Calculated properties

We ran transition-state theory on r²SCAN+rVV10 on the reaction O-H* + MoCl5 → O-MoCl4* + HCl at a full inhibitor layer of acetic acid (bound by AcOH + OH* → C2H3O2* + H2O; 3.4 per nm²) on a-SiO₂ with an OH site density of 4.1 sites/nm² (1.45 nm² cell, gas at 10 Pa) (remark: not checked against measurements; one patch of a glass that a learned potential made; the slab has a lower form; with estimated vibrations) and found that its log10 of the net rate per site in s⁻¹ at 250 °C, ignoring competing reactions is -13.6, its log10 of the net rate per site in s⁻¹ at 400 °C, ignoring competing reactions is -10.7 and its log10 of the net rate per site in s⁻¹ at 550 °C, ignoring competing reactions is -8.8. We ran transition-state theory on ωB97M-V//r²SCAN+rVV10 on the reaction N-H* + Hf(NMe2)4 → N-Hf(NMe2)3* + HNMe2 (Hf(NMe2)4 = tetrakis(dimethylamido)hafnium) at a full inhibitor layer of (dimethylamino)trimethylsilane (bound by SiMe3(NMe2) + H* → SiC3H9* + C2H7N; 2.0 per nm²) on β-Si₃N₄(0001) surface with OH and NH densities of 6.0 and 6.0 nm⁻², respectively (1.50 nm² cell, gas at 10 Pa) (remark: not checked against measurements; from a constrained structure, not a true saddle; the final products' energy is unknown; the slab has a lower form; with estimated vibrations) and found that its log10 of the net rate per site in s⁻¹ at 150 °C, ignoring competing reactions is -62.0, its log10 of the net rate per site in s⁻¹ at 250 °C, ignoring competing reactions is -50.7 and its log10 of the net rate per site in s⁻¹ at 350 °C, ignoring competing reactions is -43.0.